DFT results

the gas-phase insertion Pt(CH3)2(cod) + SiHCl → Pt(SiHClCH3)(CH3)(cod) (cod: 1,5-cyclooctadiene) was studied in ωB97X-D3(BJ), where its charge on the platinum centre in the product by Hirshfeld partitioning equals 0.24 e and its charge on the silicon centre in the product by Hirshfeld partitioning equals 0.19 e.
the vapor-phase conversion of Pt(CH3)2(CO)2 into Pt(SiH2Cl)(CH3)2Cl(CO)2 via SiH2Cl2 oxidative addition was studied in ωB97X-D3(BJ) (remark: the path may end in a higher isomer of the product), where its charge on the platinum centre in the product by Hirshfeld partitioning equals 0.39 e.